Simulation summary

* BaLa5S8 [I-4, #82], neutral Ba antisite on the La site (Ba_La) (site 1 of 2), pure-element reservoirs, 28-atom supercell: PET-OMat-S (machine-learned potential) formation energy 0.04 eV
* CdCu2GeS2Te2 [Fmm2, #42], neutral Ge antisite on the Te site (Ge_Te), pure-element reservoirs, 32-atom supercell: PET-OMAD-S (machine-learned potential) formation energy 1.18 eV
* Nb7V [I4/mmm, #139], neutral vanadium vacancy defect (Va_V), supercell size: 32 atoms, chemical potential limit: V-rich: r2SCAN formation energy 2.68 eV
* GaY3Zn2 [P4/mmm, #123], neutral O in an interstitial position (O_i), pure-element reservoirs, 24-atom supercell: HSE06 (remark: doubtful: it includes the strain energy of another functional's geometry) formation energy -4.31 eV
* BiMg2Na3O6 [C2/m, #12], neutral Li in an interstitial position (Li_i), pure-element reservoirs, 36-atom supercell: r2SCAN+D4 (remark: doubtful: it includes the strain energy of another functional's geometry) formation energy -0.10 eV
* Co6IrPt [Pmmm, #47], neutral Co antisite on the Ir site (Co_Ir), pure-element reservoirs, 32-atom supercell: PBEsol formation energy -0.19 eV
* Ba3Sb4Sc2 [C2/m, #12], neutral Sb vacancy defect (Vac_Sb) (3-fold site), pure-element reservoirs, 36-atom supercell: r2SCAN+D3(BJ) (remark: doubtful: it includes the strain energy of another functional's geometry) formation energy 3.96 eV
* Cu14InZn [P4/mmm, #123], neutral Cu vacancy defect (Vac_Cu) (site 1 of 5), pure-element reservoirs, 32-atom supercell: PET-MAD-S 1.6 (machine-learned potential) formation energy 1.16 eV
* InAsO4 [Cmcm], neutral O vacancy (3-fold site), 36-atom cell, from the pure elements: r2SCAN+D3(BJ) (remark: doubtful: it includes the strain energy of another functional's geometry) formation energy 3.35 eV
* CoPtW [Imm2, #44], neutral W antisite on the Pt site (W_Pt), pure-element reservoirs, 27-atom supercell: HSE06 (remark: doubtful: it includes the strain energy of another functional's geometry) formation energy 1.53 eV
* Li2IrSi3 [P63/mmc], neutral Si-on-Li antisite, 36-atom cell, from the pure elements: PET-OMAD-S (machine-learned potential) formation energy 1.68 eV
* Ag2BaGeS4 [I222, #23], neutral Ge vacancy defect (Vac_Ge), pure-element reservoirs, 32-atom supercell: HSE06 (remark: doubtful: it includes the strain energy of another functional's geometry) formation energy 4.76 eV
* CoFeRh4 [Pmmm, #47], neutral Fe antisite on the Rh site (Fe_Rh) (next to 4 Fe and 8 Rh), pure-element reservoirs, 48-atom supercell: r2SCAN formation energy 0.12 eV
* CdPb4STe4 [C2/m, #12], neutral Te antisite on the Pb site (Te_Pb) (next to 3 S and 3 Te), pure-element reservoirs, 30-atom supercell: AM05 (remark: doubtful: it includes the strain energy of another functional's geometry) formation energy 1.58 eV
* CHf4N4Nb [Cm, #8], neutral Nb antisite on the Hf site (Nb_Hf) (site 4 of 4), pure-element reservoirs, 30-atom supercell: r2SCAN formation energy 1.12 eV
* HfMnO4 [P2/c, #13], neutral Mn vacancy defect (Vac_Mn), pure-element reservoirs, 24-atom supercell: SCAN+rVV10 (remark: not the ground state; doubtful: it includes the strain energy of another functional's geometry) formation energy 12.19 eV